Calculated properties

| formula | system | theory | remark | result |
|---|---|---|---|---|
| bare m-HfO2(-111) surface | ligand transfer O* + BBr3 → O-BBr2* + Br*, which hands Br to a top Hf atom (originally bonded to 6 O), 1.31 nm² cell | HSE06-D3(BJ)//r2SCAN+rVV10 | not checked against measurements; a higher saddle may lie on the way | activation energy Ea, referenced to the adsorbed state 0.31 eV |
| Si(100)-(2×1):H (one H per dimer atom) | reaction Si-H* + SiH2(NEt2)2 → Si-NEt2* + SiH3(NEt2) (ligand's swap with surface hydrogen), 1.18 nm² cell | r2SCAN+rVV10 | not checked against measurements; a higher saddle may lie on the way; a lower path may exist; crowded by its periodic images | forward barrier from the adsorbed state 1.25 eV; E(TS) − E(separated reactants) 0.61 eV; ΔE‡_rev (adsorbed products → TS) 0.99 eV; overall Ea (max. rise from any state to a later state, incl. desorption) 1.25 eV |
| hydroxylated bixbyite In2O3(111), with 3.4 bridging OH per nm² | reaction O-InMe2* + N2O → O-InMe(OMe)* + N2 (oxidant's insertion; following O-H* + InMe3 → O-InMe2* + CH4; the grafted In is bonded to one O and one OH of the surface), 1.78 nm² cell | rev-vdW-DF2//r2SCAN+rVV10 | not checked against measurements | forward barrier from the adsorbed state 1.88 eV; E(TS) − E(separated reactants) 1.60 eV; ΔE‡_rev (adsorbed products → TS) 4.16 eV; overall Ea (max. rise from any state to a later state, incl. desorption) 1.88 eV |
| α-cristobalite SiO2 cut along the (101) plane and hydroxylated to 4.9 Q³ Si–OH groups per nm² | etch step (*O)2SiCl2 + Cl2(g) → (*O)SiCl3 + *OCl (Cl2 breaking the Si-O back bond; once the site has reacted with 1 HCl), 1.63 nm² cell | rev-vdW-DF2//r2SCAN+rVV10 | r2SCAN+rVV10 missed its lab check on barriers; a lower path may exist | forward barrier from the adsorbed state 2.62 eV; ΔE‡ measured from the separated reactants 2.27 eV; reverse barrier 1.09 eV; effective barrier (largest energy rise from an earlier to a later state along the pathway) 2.62 eV |
| otherwise bare Si(001)-2×1 with a single-atomic-layer Ge termination | reaction SiHCl* → SiCl* + H* (decomposition of an adsorbed fragment; the group's H moves to a surface Ge atom that is bonded to its site) bridging neighbouring atoms of two dimers in one row (Ge and Ge), 2.36 nm² cell | HSE06-D3(BJ)//r2SCAN+rVV10 | r2SCAN+rVV10 missed its lab check on barriers; the reference surface relaxed to a lower form | activation energy 1.03 eV |
| β-Si3N4(0001) with 6.0 × 10¹⁴ F/cm² and 6.0 × 10¹⁴ NH/cm² | etch step (*N)SiF3 + COF2(g) → *N(COF) + SiF4(g) (COF2 breaking the last Si-N back bond; once the site has reacted with 2 HF), 1.50 nm² cell | RPBE//r2SCAN+rVV10 | r2SCAN+rVV10 missed its lab check on barriers | forward barrier from the adsorbed state 2.79 eV; ΔE‡ measured from the separated reactants 2.93 eV; ΔE‡_rev (adsorbed products → TS) 3.80 eV; overall Ea (max. rise from any state to a later one, incl. desorption) 2.93 eV |
| Ge(100)-(2×1):Cl with one Cl per dimer atom | etch step (*Ge)2(*GeCl)GeCl + H2O(g) → (*Ge)2GeCl(OH) + *GeHCl (H2O breaking the Ge-Ge dimer bond), 1.28 nm² cell | RPBE//r2SCAN+rVV10 | r2SCAN+rVV10 missed its lab check on barriers | forward barrier from the adsorbed state 1.71 eV |
| hydroxylated rutile SnO2(110) (4.7 terminal OH nm⁻², 4.7 bridging OH nm⁻²) | reaction O-ZnCl* + H2O → O-Zn(OH)* + HCl (co-reactant's ligand exchange; following O-H* + ZnCl2 → O-ZnCl* + HCl; the grafted Zn is bonded to one O and one OH of the surface), 1.29 nm² cell | ωB97M-V//r2SCAN+rVV10 | r2SCAN+rVV10 missed its lab check on barriers; a lower path may exist; no saddle was found; other bonds change too; sensitive to the slab's thickness | Ea (relative to the adsorbed state) 1.96 eV |